According to r2SCAN+rVV10, Sr3Ti2O6 (I4/mmm) has a shear modulus of 76 GPa and a Young's modulus of 192 GPa.
According to r2SCAN meta-GGA, ReB2-type manganese diboride has a shear modulus of 239 GPa and a Young's modulus of 549 GPa.
At the r2SCAN meta-GGA level, orthorhombic cesium phosphate (Cs3PO4) (No. 62) shows a shear modulus of 13 GPa and a Young's modulus of 35 GPa.
At the r2SCAN meta-GGA level, orthorhombic ordered Sn0.875Si0.125O2 (No. 71) shows a shear modulus of 103 GPa and a Young's modulus of 266 GPa.
At the r2SCAN meta-GGA level, monoclinic Mn3FeP4 (No. 6) shows a shear modulus of 123 GPa and a Young's modulus of 280 GPa.
At the r2SCAN meta-GGA level, cubic MnGe53 (No. 216) shows a shear modulus of 49 GPa and a Young's modulus of 118 GPa.
According to r2SCAN meta-GGA, triclinic Y16CoW7O48 (No. 1) has a shear modulus of 66 GPa and a Young's modulus of 172 GPa.
At the r2SCAN meta-GGA level, Ni5GaAl2 (I4/mmm) shows a shear modulus of 48 GPa and a Young's modulus of 133 GPa.
According to r2SCAN meta-GGA, tetragonal Cu3Au5 (No. 123) has a shear modulus of 28 GPa and a Young's modulus of 79 GPa.
At the r2SCAN+U level, trigonal cobalt antimonate (CoSb2O6) (No. 162) shows a shear modulus of 66 GPa and a Young's modulus of 171 GPa.
At the r2SCAN+rVV10 level, tetragonal Al2BiP (No. 122) shows a shear modulus of 37 GPa and a Young's modulus of 94 GPa.
According to r2SCAN+rVV10, K3SbS3 (P213) has a shear modulus of 11 GPa and a Young's modulus of 27 GPa.
According to r2SCAN meta-GGA, tetragonal Pd8Pb (No. 139) has a shear modulus of 37 GPa and a Young's modulus of 104 GPa.
At the r2SCAN meta-GGA level, orthorhombic EuNiN (No. 62) shows a shear modulus of 47 GPa and a Young's modulus of 120 GPa.
At the r2SCAN meta-GGA level, rhombohedral Sm2(CN2)3 (No. 167) shows a shear modulus of 18 GPa and a Young's modulus of 51 GPa.
At the r2SCAN+U level, triclinic BiCoO(AsO4) (No. 2) shows a shear modulus of 32 GPa and a Young's modulus of 83 GPa.